Computed values

Compound; System; Method; Remark; Result
free-standing HfO2 slab (parent phase: antipolar orthorhombic Pbca, orientation: (211), cation layers: 5); indexed on a 10.0 × 5.2 × 5.0 Å cell, with 3 HF taken up on each face per 89 Å² cell; r2SCAN+rVV10; not checked against measurements; "avg. bond length of surface F (bound to 1 cation) 1.98 Å; mean net atomic charge from Bader analysis for surface fluorine bound to 1 cation -0.74 e; ⟨M–O⟩ bond length of 3-coordinated surface O atoms 2.13 Å; average net atomic charge (Bader) of surface oxygen with 3 cation neighbors -1.31 e; ⟨M–O⟩ bond length of 4-coordinated surface O atoms 2.16 Å; average net atomic charge (Bader) of surface oxygen with 4 cation neighbors -1.34 e"
isolated slab of 4 cation layers cleaved from bulk rutile SnO2 (P42/mnm) along the (110) plane; 2×1 cell, with 1 × (O replaced by 2 F) on each face per 43 Å² cell; r2SCAN+rVV10; not checked against measurements; "avg. bond length of surface F (bound to 1 cation) 1.91 Å; mean net atomic charge from Bader analysis for surface fluorine bound to 1 cation -0.71 e; ⟨M–F⟩ bond length of 2-coordinated surface F atoms 2.10 Å; average net atomic charge (Bader) of surface fluorine with 2 cation neighbors -0.74 e; ⟨M–O⟩ bond length of 2-coordinated surface O atoms 1.97 Å; average net atomic charge (Bader) of surface oxygen with 2 cation neighbors -1.17 e"